DFT results

| Compound | Symmetry | System | Functional | Remark | Energy of substitution [eV] |
|---|---|---|---|---|---|
| antiperovskite Ti₃InN | - | Si_Ti, 1/24 substitution | SevenNet-l3i5 (machine-learned potential) | - | 1.8 |
| Be₂SeTe | I4̄2d, no. 122 | P_Te, 1/16 substitution | hybrid DFT (HSE06) | doubtful: it includes the strain energy of another functional's geometry | 1.7 |
| Ca₂PdCuP₂ | P6̄m2, no. 187 | Pt_Pd, 1/4 substitution | DFT (r2SCAN) | - | -0.4 |
| Mg5Sc3 | Cmmm | Nb substituting for Sc (14-fold site), 1 in 12 | MACE-MPA-0 (machine-learned potential) | - | 1.1 |
| Sr2Pt5Ag5 | Pmmm | Cu substituting for Ag (12-fold site), 1 in 10 | PET-OMat-S (machine-learned potential) | - | -0.1 |
| Ba2SrS3 | P-3m1 | Y substituting for Ba, 1 in 18 | PET-OMAD-S+D3(BJ) (machine-learned potential) | - | -0.3 |
| In₃NP₂ | Imm2, no. 44 | Se_P, 1/10 substitution | hybrid DFT (HSE06) | - | -0.2 |
| Ti₆PdBi | Pm3̄, no. 200 | Ge_Bi, 1/4 substitution | DFT (r2SCAN) | - | -1.3 |
| chalcopyrite cadmium tin diphosphide | - | Mo_Sn, 1/8 substitution | PET-OMat-S (machine-learned potential) | - | 1.2 |
| Cr₄VTe₈ | P3̄m1, no. 164 | Se_Te (3-fold site), 1/16 substitution | hybrid DFT (HSE06) | - | -0.4 |
| γ-titanium monoaluminide | - | Fe_Al, 1/16 substitution | hybrid DFT (HSE06) | doubtful: a missing or small moment may come from starting with too little spin, or none | 2.1 |
| BeCd3Se4 | P-43m | Tl substituting for Cd, 1 in 12 | DFT (r2SCAN) | - | 1.6 |
| La₄GeBiTe₂ | P2/m, no. 10 | Mo_Bi, 1/4 substitution | PET-MAD-S 1.6 (machine-learned potential) | - | 5.4 |
| Ti₂Pt₂NiCuAl₂ | P4̄m2, no. 115 | Mn_Cu, 1/4 substitution | DFT (r2SCAN) | - | 0.1 |
| HfCuGaAl | Pmmm, no. 47 | In_Ga, 1/8 substitution | DFT (r2SCAN) | - | 0.8 |
| La₂Pd₄AuSb₃ | C222, no. 21 | Cd_Sb (4-fold site), 1/9 substitution | DFT (PBEsol) | - | 1.0 |
| Ba₂PtInO₆ | Fm3̄m, no. 225 | P_O, 1/24 substitution | SCAN+rVV10 | doubtful: it includes the strain energy of another functional's geometry | 5.3 |
| Pt3Al | I4/mcm | Mg substituting for Al, 1 in 8 | r2SCAN+rVV10 | - | 0.7 |
| dititanium carbide | Fd3̄m, no. 227 | Y_Ti, 1/32 substitution | hybrid DFT (HSE06) | - | 1.9 |
| Ba₂MnO₄ | I4/mmm, no. 139 | Pb_Ba, 1/10 substitution | hybrid DFT (HSE06) | not the ground state | 3.9 |
| Sc₄P₃Te | P6₃/mmc, no. 194 | S_P (site 1 of 2), 1/18 substitution | DFT (r2SCAN) | - | -1.1 |
| MgCdHg2Te4 | R3m | Al substituting for Cd, 1 in 4 | MS1 | doubtful: it includes the strain energy of another functional's geometry | 0.5 |
| BaSb₂B₂O₇ | R32, no. 155 | Al_B, 1/6 substitution | DFT (r2SCAN) | - | -1.6 |
| ScInGe2O7 | C2 | Ca substituting for Sc, 1 in 4 | SevenNet-l3i5 (machine-learned potential) | - | 2.7 |
| NbWSe₃Te | P3m1, no. 156 | As_Te (site 2 of 2), 1/6 substitution | hybrid DFT (HSE06) | doubtful: it includes the strain energy of another functional's geometry | 0.9 |
| Ga₂B₄As₃Sb₃ | P3m1, no. 156 | Be_B (site 3 of 4), 1/12 substitution | DFT (r2SCAN) | doubtful | -0.1 |
| Ba₂LaNbO₆ | C2/m, no. 12 | Te_Nb, 1/4 substitution | hybrid DFT (HSE06) | doubtful: it includes the strain energy of another functional's geometry | 7.4 |
| filled skutterudite SrPt₄Ge₁₂ | - | Si_Ge, 1/24 substitution | N12 | doubtful: it includes the strain energy of another functional's geometry | -0.1 |
| Ir₂CuZn₅ | I4/mmm, no. 139 | Pd_Ir, 1/8 substitution | hybrid DFT (HSE06) | - | -0.7 |
| VNiSi | P3m1, no. 156 | Al_Si (next to 4 Ni and 6 V), 1/12 substitution | DFT (r2SCAN) | doubtful | 0.5 |
| dimagnesium germanide | P31m, no. 157 | Pb_Mg (4-fold site), 1/18 substitution | DFT-LDA | doubtful: it includes the strain energy of another functional's geometry | 1.5 |
| cubic Laves phase TiCo₂ | - | Ga_Ti, 1/8 substitution | SevenNet-0 (machine-learned potential) | - | 0.8 |